Simulation summary

K12(AsO5)(AsO4)3 [P1, triclinic] / r2SCAN+rVV10 / hole self-trapping energy: 1.43 eV / STH level depth: 2.86 eV
Li12Nb4O15(O2) [Cm, monoclinic] / r2SCAN meta-GGA / hole self-trapping energy: 1.32 eV / STH level depth: 2.78 eV
Na3Li8CuAl12O24 [P-3m1, trigonal] / r2SCAN meta-GGA / hole self-trapping energy: 1.29 eV / STH level depth: 2.62 eV
SrO [P6_3/mmc, hexagonal] / r2SCAN meta-GGA / hole self-trapping energy: 0.22 eV / STH level depth: 1.02 eV